Q: What does PBEsol give for As3Ca4Cs in #123 (remark: doubtful)?
A: The orientationally averaged electronic relative permittivity ε_r,∞ is 6.574 and the isotropically averaged refractive index n(λ → ∞) is 2.564.

Q: What does LDA give for MgMoN2 in P63/mmc (+6.75% shear strain between [0001] and [11-20])?
A: The orientationally averaged electronic relative permittivity ε_r,∞ is 11.70 and the isotropically averaged refractive index n(λ → ∞) is 3.420.

Task: estimate the r2SCAN+D4 result for Cs2LiAg3F6 in C2.
Answer: orientationally averaged electronic relative permittivity ε_r,∞ 2.787 and isotropically averaged refractive index n(λ → ∞) 1.669

Q: What does r2SCAN+D3(BJ)-ATM give for CuInMgS4Zn in #82?
A: The orientationally averaged electronic relative permittivity ε_r,∞ is 5.942 and the isotropically averaged refractive index n(λ → ∞) is 2.438.

Task: estimate the r2SCAN+D3(BJ)-ATM result for LuO6SbSr2 in #12 (in the Sr2LuBiO6 lattice).
Answer: orientationally averaged electronic relative permittivity ε_r,∞ 3.782 and isotropically averaged refractive index n(λ → ∞) 1.945

Q: What does r2SCAN+D3(BJ)-ATM give for K2S3SeSnTh in #6?
A: The orientationally averaged electronic relative permittivity ε_r,∞ is 5.560 and the isotropically averaged refractive index n(λ → ∞) is 2.358.

Q: What does PBEsol give for ordered Mg0.4Zn0.6O in #160 (remark: doubtful)?
A: The orientationally averaged electronic relative permittivity ε_r,∞ is 4.144 and the isotropically averaged refractive index n(λ → ∞) is 2.036.

Task: estimate the r2SCAN+D3(BJ)-ATM result for Al2N4ScY in #99 (remark: doubtful).
Answer: orientationally averaged electronic relative permittivity ε_r,∞ 7.496 and isotropically averaged refractive index n(λ → ∞) 2.738

Task: estimate the LDA+U result for CuPN2 in I-42d.
Answer: orientationally averaged electronic relative permittivity ε_r,∞ 6.017, isotropically averaged refractive index n(λ → ∞) 2.453 and n_e − n_o -0.025

Q: What does PBEsol give for Ba2Sn3PbO6 in P1?
A: The orientationally averaged electronic relative permittivity ε_r,∞ is 6.064 and the isotropically averaged refractive index n(λ → ∞) is 2.462.

Q: What does PBEsol give for AsBiCa2Mg in #36 (remark: doubtful)?
A: The orientationally averaged electronic relative permittivity ε_r,∞ is 11.83 and the isotropically averaged refractive index n(λ → ∞) is 3.439.

Task: estimate the r2SCAN result for C3N4Si in #6.
Answer: orientationally averaged electronic relative permittivity ε_r,∞ 5.357 and isotropically averaged refractive index n(λ → ∞) 2.315

Q: What does HLE16 give for Na2Ca2AsP in P-4m2?
A: The orientationally averaged electronic relative permittivity ε_r,∞ is 5.045, the isotropically averaged refractive index n(λ → ∞) is 2.246 and the n_e − n_o is 0.000.

Q: What does r2SCAN+D3(BJ) give for zinc hexafluorostannate in #148 ((0001) in-plane biaxial strain of +3%, no out-of-plane cell relaxation)?
A: The orientationally averaged electronic relative permittivity ε_r,∞ is 2.193, the isotropically averaged refractive index n(λ → ∞) is 1.481 and the n_e − n_o is 0.010.

Task: estimate the HLE16 result for Mg4SiGeO8 in F-43m.
Answer: orientationally averaged electronic relative permittivity ε_r,∞ 2.795, isotropically averaged refractive index n(λ → ∞) 1.672 and n_e − n_o 0.000

Q: What does PBEsol give for Cd2MgSe6Zn3 in #1 (in the Cd2MgZn3S6 lattice)?
A: The orientationally averaged electronic relative permittivity ε_r,∞ is 6.869 and the isotropically averaged refractive index n(λ → ∞) is 2.621.